| crystal | symmetry | method | remark | result |
|---|---|---|---|---|
| TeSeI2 | Cm | r2SCAN+rVV10 | - | average electron effective mass 0.35 m_e |
| Ir7 Mg4 Sb6 | Im-3m | r2SCAN | - | reflection dip wavelength λ_dip 480 nm; reflectivity at the dip 44 % |
| Hf1 Rh2 Si1 | Cmcm | r2SCAN | metallic, and in good metals electrons carry most of the heat | K/μ 3.21; P-wave velocity V_P 5.22 km/s; shear sound velocity 2.45 km/s; average sound velocity 2.76 km/s; Debye temperature T_D 332 K; minimum lattice thermal conductivity κ_min 0.92 W/(m K) |
| Ag1 K1 Na1 Sb1 | P2_1/m | r2SCAN+rVV10 | - | number of 3p electrons per potassium atom in filled states 6.0; centroid of the occupied K 3p PDOS (E_VBM = 0) -14.50 eV; number of 4d electrons per silver atom in filled states 9.9; centroid of the occupied Ag 4d PDOS (E_VBM = 0) -4.10 eV; number of 5s electrons per antimony atom in filled states 1.7; centroid of the occupied Sb 5s PDOS (E_VBM = 0) -8.30 eV |
| Ba2Ag2ZnO2Se2 | I4/mmm | r2SCAN | - | density-of-states mass of conduction electrons 0.17 m_e; effective DOS N_c (T = 300 K) 1.7e+18 cm⁻³; spacing of the two lowest CBs 2.03 eV; hole effective mass 0.80 m_e; valence-band density-of-states effective mass 1.8 m_e; effective density of states in the valence band at 300 K 5.8e+19 cm⁻³ |
| VMnRu4Si2 | R-3m | r2SCAN | - | fractional change in magnetic moment per fractional change in volume 0.38; B 262 GPa |
| Bi1 Cr2 Ge1 O8 | Cmmm | r2SCAN+U | - | electronic density of states at the Fermi level N(E_F) 0.24 per eV per atom |
| Cr1 Cu2 Fe1 O4 | P-3m1 | r2SCAN+U | - | formation energy from the elements -1.50 eV atom⁻¹ |
| Ca4 Fe3 Mn5 O24 Sr4 | P1 | r2SCAN+U | - | number of 3d electrons per manganese atom in filled states 4.8; centroid of the occupied Mn 3d PDOS (E_F = 0) -4.28 eV; number of 3d electrons per iron atom in filled states 5.6; centroid of the occupied Fe 3d PDOS (E_F = 0) -5.92 eV; number of 2p electrons per oxygen atom in filled states 5.1; centroid of the occupied O 2p PDOS (E_F = 0) -2.61 eV |
| Ag2 Cl8 Cs1 Mo1 | P-1 | r2SCAN+U+rVV10 | - | electric field gradient (EFG) V_zz at molybdenum nuclei -9.02 ×10²¹ V/m²; EFG asymmetry parameter η at the Mo site 0.36; magnitude of the Mo quadrupole coupling constant 4.80 MHz; Mo NQR frequency ν_NQR (highest line) 1.41 MHz |
| Ba6 Cl2 H1 N3 | P-3m1 | r2SCAN+rVV10 | - | density-of-states mass of conduction electrons 1.5 m_e; effective DOS N_c (T = 300 K) 4.8e+19 cm⁻³; spacing of the two lowest CBs 0.05 eV; hole effective mass 2.4 m_e; valence-band density-of-states effective mass 5.5 m_e; effective density of states in the valence band at 300 K 3.3e+20 cm⁻³ |
| Au1 S1 Se2 Y4 | P2/m | r2SCAN | - | elastic modulus c11 121 GPa; elastic modulus c12 42.7 GPa; elastic modulus c13 57.0 GPa; elastic modulus c22 132 GPa; elastic modulus c23 62.0 GPa; elastic modulus c33 110 GPa |
| Cu2 Ru1 Sc4 Zn1 | R-3m | r2SCAN | - | ε_2 at 3 eV excluding the intraband (Drude) term 9.1; ε_2 at 5 eV excluding the intraband (Drude) term 9.6 |
| PtCu2AuZn4 | Pmm2 | r2SCAN | - | distance between the nearest copper and zinc atoms 2.62 Å; distance between the nearest platinum and zinc atoms 2.64 Å; distance between the nearest gold and zinc atoms 2.67 Å |
| Nb2 Ni1 Pd1 | P4/mmm | r2SCAN | - | number of 4d electrons per niobium atom in filled states 4.3; centroid of the occupied Nb 4d PDOS (E_F = 0) -2.33 eV; number of 3d electrons per nickel atom in filled states 8.8; centroid of the occupied Ni 3d PDOS (E_F = 0) -2.26 eV; number of 4d electrons per palladium atom in filled states 9.2; centroid of the occupied Pd 4d PDOS (E_F = 0) -3.60 eV |
| Au2 Sn1 Sr1 | P6_3/mmc | r2SCAN | - | average Bader charge of Sr 1.47 e; average Bader charge of Au -0.88 e; average Bader charge of Sn 0.30 e |